DFT results

gaseous HfO2, name: hafnium dioxide
functional: ωB97M-V//ωB97X-D3(BJ)
weight of Hf-centered 6s orbitals in the relaxed anion's excess-electron orbital: 63 %
weight of Hf-centered 5d orbitals in the relaxed anion's excess-electron orbital: 13 %
excess-electron orbital weight outside the occupied free-atom shells (relaxed anion): 19 %
rms radius of the added electron's orbital at the anion equilibrium geometry: 2.1 angstrom

gaseous Hf(NMe2)(OH)2, name: (dimethylamido)dihydroxohafnium
functional: ωB97M-V//ωB97X-D3(BJ)
weight of Hf-centered 6s orbitals in the relaxed anion's excess-electron orbital: 44 %
weight of Hf-centered 5d orbitals in the relaxed anion's excess-electron orbital: 37 %
weight of H-centered 1s orbitals in the relaxed anion's excess-electron orbital: 5 %
excess-electron orbital weight outside the occupied free-atom shells (relaxed anion): 11 %
rms radius of the added electron's orbital at the anion equilibrium geometry: 2.4 angstrom